First-principles data

At the transition-state theory on optB88-vdW//r²SCAN+rVV10 (no better than guessing on published processes) level, the initial uptake of (ethylcyclopentadienyl)(pyrrolyl)ruthenium after the inhibitor acetic acid (100 Pa; a layer with a one-molecule gap in each cell wherever it stays, which leaves SiOCH with none) on bare Ru(0001) versus methylated amorphous SiO2 (a model of SiOCH), with 2.8 Si-CH3 and 1.4 OH per nm² (precursor at 10 Pa) (remark: r2SCAN+rVV10 missed its lab check on sticking probabilities; first steps on ideal surfaces, not a film's selectivity; one patch of a glass that a learned potential made; the slab may have a lower form; this approach missed its lab check on selectivity; uptake on Ru(0001) is rough) shows a log10 of the ratio of the uptake rate on Ru(0001) to that on SiOCH at 150 °C of -8.0, a log10 of the ratio of the uptake rate on Ru(0001) to that on SiOCH at 250 °C of -7.4 and a log10 of the ratio of the uptake rate on Ru(0001) to that on SiOCH at 350 °C of -6.9.